First-principles data

We ran HSE06 on S replacing N in tetragonal uranium nitride chloride (P4/nmm) (on 1 of 8 sublattice sites) and found that its total magnetic moment per cell is 17 μ_B and its largest single-site spin moment (m_max) is 1.740 μ_B.
We ran r2SCAN+rVV10 on a neutral vanadium-on-Ta antisite in tetragonal Pt6VTa (P4/mmm) (calculated in a cell of 32 atoms) (remark: doubtful) and found that its total magnetic moment per cell is 9.18 μ_B.
When a neutral F interstitial defect in orthorhombic TiHfSe4 (Imma) (calculated in a cell of 24 atoms) is calculated with mBEEF (remark: doubtful), the total magnetic moment per cell is 0.442 μ_B and the largest single-site spin moment (m_max) is 0.150 μ_B.
We ran HSE03 on Ta replacing vanadium in trirutile V2WO6 (on 1 of 8 sublattice sites) and found that its total magnetic moment per cell is 16 μ_B and its largest single-site spin moment (m_max) is 1.835 μ_B.